- Sb/Ag(100) (single adatom): r2SCAN+rVV10 nearest-neighbour distance to Ag at the preferred adsorption site 2.73 Å, vertical distance above the outermost atom of the clean surface, at the minimum-energy site 1.75 Å, net atomic charge from Bader analysis at the most stable site 0.02 e, abs(μ<sub>spin</sub>) on the adatom (Hirshfeld, lowest site) 0.00 Bohr magnetons
- amorphous oxide of In and Zn in the atomic ratio 2:1, O atom (of those within 4 Å) whose 1s level changes most at an O vacancy holding one H (charge -1; with two electrons trapped on metals): LAK ΔSCF on r2SCAN geometries (remark: not checked against measurements; a learned potential made the glass; most sites may ionize in a larger cell; some sites aren't minima in HSE06; some sites include a lasting rearrangement of the glass; most sites are probably less stable than at charge +1) 1-standard-deviation spread of the O 1s XPS chemical shift over 22 sites 0.41 eV
- I adsorbed on clean InP(110), coverage 5.4 nm⁻², 1.47 nm² surface cell: r2SCAN+rVV10 (remark: a rebuilt layer, which a real surface needn't reach; this method missed its lab check on level shifts) change in vacuum level on surface modification, aligned to the potential in the slab interior 1.03 eV
- rhombohedral LAO, manganese substitutional on aluminum (Mn<sub>Al</sub>), each chemical potential set to the energy per atom of the pure element: r2SCAN with HSE06 band edges (remark: not checked against measurements) ΔH<sub>f</sub> (E<sub>F</sub> = E<sub>VBM</sub> + E<sub>g</sub>/2) 2.98 eV, most stable charge state with the Fermi level at midgap 1 e
- fluorite CoSi<sub>2</sub> Σ3 (112)[1-10] symmetric tilt grain boundary with W replacing Co, boundary loaded with 2.89 solute atoms per nm²: PBEsol + Landauer transport (remark: the same calculation in r2SCAN missed its lab check on pure metals' clean boundaries; the solute changed the boundary's structure; may not be converged) RA_doped − RA_clean 1.1 fΩ m², areal resistance 2.71 fΩ m², ⟨R⟩, average electron reflection probability 68.9 %, Landauer conductance per unit area 0.2544 ×10¹⁵ S/m²
- a 5-atom Mn cluster on monolayer MoSe2, unreacted with the surface: PBEsol (remark: the same calculation in r2SCAN+rVV10 missed its lab check; rests on an intact structure that is metastable against reacting with the surface; its magnetic state differs between methods) total energy difference, heaped or upright configuration minus flat-lying configuration -1.07 eV
- cubic TaN (tantalum nitride) in Fm-3m, unsupported 0.88-nm-thick nanosheet with (100) faces, made, 4 atomic layers thick, [001] transport direction, T = 300 K: PBEsol on rescaled r2SCAN geometries (remark: not checked against measurements) width-normalized ballistic conductance 14.5 G₀/nm, specific ballistic conductance G<sub>b</sub>/A 1.29 ×10¹⁵ S/m², ballistic conductance per area normalized to the bulk value 0.858, (σ/τ)/(σ/τ)_bulk at equal constant τ 0.795
- *MoO<sub>2</sub>I<sub>2</sub> → *MoO<sub>2</sub>I + *I on Mo(321) predosed with silicon to 5.4 atoms nm⁻², surface cell area 1.11 nm²: RPBE//rev-vdW-DF2 (remark: it may split as it lands) activation energy from the adsorbed reactant 0.31 eV
- H-terminated AlN(000-1), reaction GaH(g) + H* → GaH2* (insertion in a surface bond) at a surface N atom, H on 3 of every 4 surface atoms, 1.00 nm² slab cell: rev-vdW-DF2//r2SCAN+rVV10 (remark: not checked against measurements) E<sub>ads</sub> before reaction (negative = bound) -1.34 eV, ΔE<sub>rxn</sub> from the separated reactants to the product -1.40 eV
- O vacancy near an interface of the Hf<sub>0.5</sub>Zr<sub>0.5</sub>O<sub>2</sub>/SiO<sub>2</sub>/Si(001) stack, 4.6 Å into the amorphous Hf0.5Zr0.5O2 from interface 2, the first interface of SiO2 with Hf0.5Zr0.5O2, at a site bonded to 2 Hf + 1 Zr: HISS (remark: one site in one model; shallow levels aren't counted; a lower structure may be missing) Fermi-level-independent charge state within the band gap of Si 2 e
- O vacancy plus F close to the interface between monoclinic-phase HfO<sub>2</sub>(001) and amorphous SiO<sub>2</sub>, defect depth 0.5 Å from interface 2, host m-HfO<sub>2</sub>: HSE06 (remark: one site in one model; includes a wider rearrangement of the stack; not checked against measurements) passivation reaction energy (negative if exothermic) exchanging atoms with F2 molecules (Fermi level at mid-gap of monoclinic HfO2) -5.18 eV, passivation reaction energy (negative if exothermic) from HF, releasing 1/2 H2 (Fermi level at mid-gap of monoclinic HfO2) -2.27 eV
- reaction Hf(N(CH3)2)3(Cp)* → Hf(cyclo[CCHCHCHCH])(N(CH3)2)3* + H* on Hf/N-terminated HfN(100): rev-vdW-DF2 (remark: this method missed its lab check) activation energy from the adsorbed reactant 0.80 eV, apparent activation barrier, referenced to the gas-phase reactant -1.54 eV
- gas-phase formation of ZrH<sub>4</sub> and SiH<sub>3</sub>F from ZrH<sub>3</sub>F and SiH<sub>4</sub> via ligand exchange: CCSD(T)//ωB97X-D3(BJ) (remark: not checked against measurements) enthalpy of reaction at 298 K 128.1 kJ mol⁻¹
- 4H-silicon carbide, beryllium–fluorine defect pair (Be<sub>Si</sub>–F<sub>i</sub>), most stable geometry for each charge state: r2SCAN (remark: the pair may not be bound; not checked against measurements) lowest principal value of the defect elastic dipole, q = -3, Fermi energy at the valence-band maximum (expansion positive) 8.0 eV, intermediate principal value of the elastic dipole tensor (positive = expansive) for charge state -3, Fermi level at the VBM 10.5 eV, maximum eigenvalue of the elastic dipole tensor P<sub>ij</sub> for q = -3 and E<sub>F</sub> = E<sub>VBM</sub> (positive = expansive) 20.9 eV
- bare anatase TiO2(101), surface Ti atom (bonded to 5 O, and to N of the adsorbate; 0.6 Å below the adsorbate-free surface's top heavy atom; one of 3 alike) beside the adsorbed product of the step Ta(NMe2)5 → Ta(NMe2)4* + NMe2*, coverage 0.86 per nm²: HSE06 ΔSCF on r2SCAN+rVV10 geometries (remark: its lab check passed, but had no case like this; its calibration, in a metal, may not carry over; the product may have lower forms; less sure, as electrons probably drifted into a level that the hole pulls down; less sure for a transition metal in a compound) Ti 2p3/2 core-level binding energy (CLBE, from the surface's pre-adsorption vacuum level, aligned to one measured peak) 463.37 eV
- a shorted capacitor of polar (Pca21) HfO2 (001) between Mo(110) electrodes, 8 cation planes thick, bcc Mo strained to fit the film, abrupt single-domain model, polarization counted from cubic fluorite, with 1/2 O removed and 1/2 N added for each outermost cation at its top interface, polarized toward the top interface, at the interface that the polarization points toward: r2SCAN+rVV10 (remark: not checked against measurements; the film reconstructed here) interplanar distance from the film's interfacial cation layer to the nearest electrode plane 2.49 Å, first-layer buckling of the electrode 0.55 Å, QTAIM charge per unit area on the closer half of the electrode 1.73 e/nm², avg. Bader charge, outermost film N -1.52 e, avg. Bader charge, outermost film O -1.27 e, maximum vertical offset Δz of the film's N from its outermost cations (positive toward the electrode) 1.31 Å
- cubic cadmium telluride, sodium–hydrogen defect pair (Na<sub>Cd</sub>–H<sub>i</sub>), most stable geometry for each charge state: HSE06 (remark: not checked against measurements) change in defect formation energy at -1.5% volumetric strain under hydrostatic deformation, charge state 0 35 meV, change in defect formation energy at +1.5% volumetric strain under hydrostatic deformation, charge state 0 -52 meV, ΔE<sub>f</sub> at -2% biaxial strain in the (001) plane, lowest-energy defect orientation, q = 0 22 meV, ΔE<sub>f</sub> at +2% biaxial strain in the (001) plane, lowest-energy defect orientation, q = 0 -61 meV, strain-induced shift in formation energy for the lowest-energy defect orientation, uniaxial stress along [110], -1% strain, q = 0 -5 meV, strain-induced shift in formation energy for the lowest-energy defect orientation, uniaxial stress along [110], +1% strain, q = 0 -25 meV
- gaseous RuCl2(CO)2, name: dicarbonyldichlororuthenium: binary-encounter-Bethe (BEB) theory on G0W0 levels//ωB97X-D3(BJ) (remark: not checked against measurements) peak electron-impact total ionization cross section (TICS) 17.9 Å², electron energy at the peak of the ionisation cross section 78 eV
- gas-phase adduct of SiH<sub>2</sub>IOH with H<sub>2</sub>O preceding protonolysis to SiH<sub>2</sub>(OH)<sub>2</sub> and HI, in the singlet electronic state: ωB97M-V//ωB97X-D3(BJ) (remark: not checked against measurements) enthalpy at 298 K with respect to the infinitely separated reactants -29.1 kJ mol⁻¹
- the aqueous oxidation of the Si-Si bond of SiH3-SiH3 (a cluster model of silicon) by H2O2, 6 further explicit waters, etchant at 1 mol/L, multistep oxidation: r2SCAN-D4/SMD//B3LYP-D4 (remark: this method missed its lab check) effective activation Gibbs energy at 25 °C (maximum rise above the lowest preceding minimum, reactants included) 86.7 kJ mol⁻¹, log10 of the Eyring rate constant per bond (s⁻¹) at 25 °C and 1 M etchant -2.4
- diffusion of the pair of substitutional S and a vacancy on Si sites along the coincidence interface of tetragonal MoSi2(110) with N-terminated WC-type TaN(0001), matched at 4:9 surface cells, rotated by 0.1°, TaN strained by 2.8% and 2.5%: RPBE (remark: the same calculation in r2SCAN missed its lab check; an idealized interface) segregation energy referenced to the identical defect in bulk MoSi<sub>2</sub> (negative values favor segregation) -1.27 eV
- gas-phase reaction Hf(iPr)(OMe)3 → Hf(OMe)3 + iPr: a collision-limit estimate on ωB97M-V//PBE0-D3(BJ) (remark: not checked against measurements) log10 of an upper bound on the high-pressure rate constant in s⁻¹ at 200 °C -11.1, log10 of an upper bound on the high-pressure rate constant in s⁻¹ at 300 °C -5.6, log10 of an upper bound on the high-pressure rate constant in s⁻¹ at 400 °C -1.8
- a free-standing (011) film of 8 cation layers cut from polar orthorhombic (Pca21) ZrO2, polar axis c, at -1.5% biaxial strain, with 1 × (OH⁻ added on the positive face and H⁺ added on the negative face) per 37 Å² cell: r2SCAN on r2SCAN+rVV10 geometries (remark: not checked against measurements; the bare film is only metastable) reaction energy relative to the bare film per pair of charges added to the surfaces, with uptake of H<sub>2</sub>O (negative if favorable) -3.376 eV
- Sc-doped polar orthorhombic ZrO<sub>2</sub> (Pca2₁) with Sc on 12.5% of cation sites and charge-compensating vacancies on 3.12% of O sites, ε = 0% (biaxial), (001) film, Zr<sub>28</sub>Sc<sub>4</sub>O<sub>62</sub> SQS supercell, uniform P reversal, oxygen moving across the cation planes via a Pbcm structure: r2SCAN (remark: the same calculation in r2SCAN+rVV10 missed its lab check; real films switch at far lower fields) forward-switching intrinsic E<sub>c</sub>, from the steepest gradient of the energy–polarization path 18.7 MV/cm, intrinsic coercive field for backward switching, from the steepest slope of the energy path 17.6 MV/cm
- α-cristobalite SiO2(101) with 4.9 single silanols per nm², band of the C-O stretch of CO bonded to Ru (the higher in wavenumber of 2 such; one mode per cell) at the reacting site before the step O-Ru(C5H5)(CO)2* + H2O → O-Ru(OH)(CO)2* + CpH (earlier: RuCpEt(CO)2 binds at O-H and loses Et as C2H6), 1.6 nm² cell: PBEsol d<sub>avg</sub> of the bonds involved in the stretching mode 1.155 Å
- an As vacancy near the interface of pseudomorphic In0.5Ga0.5As on InP(001), 9.6 Å into the In0.5Ga0.5As from interface 2, at a site bonded to 2 Ga + 2 In: HSE06 (remark: one site in one model; one charge is only metastable; not converged with the cell's size; this method missed its lab check) thermodynamic charge-state transition energy (+1/-1) from the valence band top of In<sub>0.5</sub>Ga<sub>0.5</sub>As 0.73 eV, trap depth below the In<sub>0.5</sub>Ga<sub>0.5</sub>As conduction band edge, +1/-1 transition -0.22 eV, thermodynamic charge-state transition energy (+1/-1) from the valence band top of InP 1.20 eV, trap depth below the InP conduction band edge, +1/-1 transition 0.12 eV, thermodynamic charge-state transition energy (0/-1) from the valence band top of In<sub>0.5</sub>Ga<sub>0.5</sub>As 0.69 eV, trap depth below the In<sub>0.5</sub>Ga<sub>0.5</sub>As conduction band edge, 0/-1 transition -0.17 eV
- trigonal Pd<sub>2</sub>Al<sub>3</sub> in P-3m1, unsupported 0.42-nm-thick nanosheet with (11-20) faces, made, 2-layer slab: RPBE on rescaled r2SCAN geometries (remark: this method missed its lab check on elements' work functions) workfunction ϕ 4.49 eV
- intermediate of the gas-phase ligand exchange Ni(Me-amd)2 + SiH2Cl2 → Ni(Me-amd)Cl + SiH2ClN(C(CH3)(NCH3))(CH3), singlet, with both the old and the new bonds; Me-amd: N,N'-dimethylacetamidinate: ωB97M-V//ωB97X-D3(BJ) (remark: not checked against measurements; spin-contaminated) enthalpy at 298 K with respect to the infinitely separated reactants -57.6 kJ mol⁻¹
- monoclinic hafnia, silicon–titanium defect pair (Si<sub>Hf</sub>–Ti<sub>Hf</sub>), charge -1, spin 1/2, about C1 symmetry, nucleus: Ti with 7 O at 2.01 to 2.33 Å and 1 Si at 2.83 Å, part of the defect and with the most spin: r2SCAN on HSE06 geometries (remark: not checked against measurements) ⁴⁷Ti QCC -42.1 MHz
- InGaZnO4 in P2/m, Mg on Zn's site next to a vacancy of Zn, with its cations ordered, net spin 1 μB at charge +1 and 0 μB at charge 0: HISS (remark: one charge is never the lowest (negative U); this method missed its lab check) trap level E<sub>t</sub> − E<sub>v</sub> (+/0) 1.83 eV, donor ionization energy (+/0) 2.22 eV
- decomposition of surface-bound SiHCl<sub>3</sub> to surface-bound SiCl<sub>3</sub> and H on Si-terminated PtSi(011) (b < a < c) bearing an Pt precoverage of 17.7 per nm², surface cell area 1.58 nm²: RPBE//rev-vdW-DF2 (remark: the saddle is mainly another motion than the bond's breaking) apparent activation barrier, referenced to the gas-phase reactant 0.34 eV
- gas-phase protolysis NbH3Cp2 + HI → NbH3CpI + CpH: PW6B95-D3(BJ) on a saddle from the learned potential OrbMol-v2 (remark: not checked against measurements; DFT didn't confirm this saddle) E<sub>el</sub>(TS) − E<sub>el</sub>(separated reactants) for singlet step 1 of 2 94.5 kJ mol⁻¹